Simulation summary

compound & system & functional & remark & result \\
\hline
monoclinic (P21/c) HfO2 with In on 3.12% of the cation sites and Ta on 3.12% of the cation sites & stress-free, one quasi-random Hf30InTaO64 cell & r2SCAN+rVV10 & - & average Bader charge of In 2.04 e; average Bader charge of Hf 2.72 e; average Bader charge of Ta 3.04 e; average Bader charge of O -1.36 e \\
amorphous indium-antimony oxide with a cation ratio of In:Sb = 5:1 & - & r²SCAN & a learned potential made the glass; not checked against measurements & average Bader charge of In 1.95 e; average Bader charge of Sb 3.04 e; average Bader charge of O -1.28 e \\
monoclinic HfO$_2$, space group P21/c, with In on 6.25% and Ta on 6.25% of cation sites & fully relaxed Hf$_{28}$In$_2$Ta$_2$O$_{64}$ supercell, one special quasi-random structure & r2SCAN+rVV10 & - & average Bader charge of In 2.04 e; average Bader charge of Hf 2.72 e; average Bader charge of Ta 3.04 e; average Bader charge of O -1.35 e \\
Pca2₁ ZrO$_2$ with In on 12.5% and Ta on 12.5% of the cation sites & fully relaxed Zr$_{24}$In$_4$Ta$_4$O$_{64}$ supercell, one special quasi-random structure & r2SCAN+rVV10 & - & average Bader charge of In 2.03 e; average Bader charge of Zr 2.69 e; average Bader charge of Ta 3.03 e; average Bader charge of O -1.33 e \\
amorphous indium-gallium oxide with a cation ratio of In:Ga = 3:1 & - & r²SCAN & a learned potential made the glass & average Bader charge of In 1.94 e; average Bader charge of Ga 1.95 e; average Bader charge of O -1.30 e \\
(In, Nb):ZrO$_2$, antipolar orthorhombic Pbca, In/(all cations) = 6.25%, Nb/(all cations) = 6.25% & fully relaxed Zr$_{28}$In$_2$Nb$_2$O$_{64}$ supercell, one special quasi-random structure & r2SCAN+rVV10 & - & average Bader charge of In 2.04 e; average Bader charge of Zr 2.69 e; average Bader charge of Nb 2.88 e; average Bader charge of O -1.33 e \\
polar orthorhombic HfO$_2$ (space group 29) with cation-site In at 6.25% and compensating O vacancies on 1.56% of the O sublattice & (111) film, +2% epitaxial strain, one Hf$_{30}$In$_2$O$_{63}$ SQS supercell & r2SCAN+rVV10 & - & average Bader charge of In 1.99 e; average Bader charge of Hf 2.73 e; average Bader charge of O -1.36 e \\
P42/nmc tetragonal ZrO$_2$, In on 6.25% of cation sites, compensating O vacancies on 1.56% of O sites & on a (111) polar-phase template at -2% epitaxial strain, in its own energetically favored orientation, one Zr$_{30}$In$_2$O$_{63}$ quasirandom configuration & r2SCAN+rVV10 & - & average Bader charge of In 2.01 e; average Bader charge of Zr 2.69 e; average Bader charge of O -1.35 e \\
amorphous indium-yttrium oxide with a cation ratio of In:Y = 5:1 & - & r²SCAN & a learned potential made the glass; not checked against measurements & average Bader charge of In 1.92 e; average Bader charge of Y 2.25 e; average Bader charge of O -1.32 e \\
amorphous In-Ga-Zn oxide (In:Ga:Zn = 10:1:1) & - & r²SCAN & a learned potential made the glass & average Bader charge of In 1.93 e; average Bader charge of Ga 1.93 e; average Bader charge of Zn 1.30 e; average Bader charge of O -1.29 e \\